TiTe₂/single-layer WSi₂N₄ junction
functional: r²SCAN+rVV10 with HSE06 band edges
remark: this method failed a lab check: a barrier's change between two contacts, against spectra
electron Schottky barrier: 1.996 eV
hole Schottky barrier: 0.698 eV

Pm-3m MgAg(100) on Pmc21 AlGaN2(010) [wurtzite (10-10)]
functional: r²SCAN+rVV10 with HSE06 band edges
remark: this method failed a lab check: a barrier's change between two metals on one substrate
electron Schottky barrier: 1.77 eV
hole Schottky barrier: 2.62 eV

a-HfSiO₄ covered by crystalline Mo₃Pb, interfacial oxygen 7 nm⁻²
functional: r²SCAN
remark: a learned potential made the glass; this method failed its lab check
effective work function: 4.669 eV

hexagonal NbAu₂(101̄0)/orthorhombic GdAlO₃(110) stack
functional: r²SCAN+rVV10 with HSE06 band edges
remark: this method failed a lab check: a barrier's change between two metals on one substrate; 4f levels left out
electron Schottky barrier: 2.38 eV
hole Schottky barrier: 4.46 eV

epitaxial BaO on Si(001), with 4 added O atoms
functional: r²SCAN with HSE06 band edges
remark: this method failed its lab check
valence band offset (barrier for holes): 0.82 eV
internal photoemission barrier: 2.32 eV

amorphous Si0.8Al0.2N1.27 on GaN
functional: r²SCAN with hybrid band edges
remark: a learned potential made the glass
valence band offset (barrier for holes): 0.038 eV

Ni₃Si/Ge(001) interface
functional: r²SCAN
interface energy E_int: 1.03 J m⁻²

a-ZrO₂ covered by crystalline Ta₃Zr, interfacial oxygen 2 nm⁻²
functional: r²SCAN
remark: a learned potential made the glass; this method failed its lab check
effective work function: 3.807 eV

Sn(100) on KTaO3(110) (cubic perovskite structure)
functional: r²SCAN+rVV10
remark: this method failed a lab check: a work of adhesion's change between two substrates
work of interfacial separation per unit area: 0.52 J m⁻²
effective work of adhesion min(W_sep, 2γ_metal): 0.52 J m⁻²
Young–Dupré contact angle: 97 degrees

P-6m2 WN(0001) on Fd-3m SrPd2(111)
functional: r²SCAN+rVV10
interface separation energy: 3.18 J m⁻²
shortest distance across the interface: 2.37 Å
contact potential difference (CPD): 4.41 eV

hexagonal YGa₂(0001)/cubic Rb₂SnCl₆(111)
functional: r²SCAN+rVV10
interface dipole barrier: 0.45 eV

PtCoO₂/GaAs(001) interface
functional: r²SCAN
interface energy E_int: -1.91 J m⁻²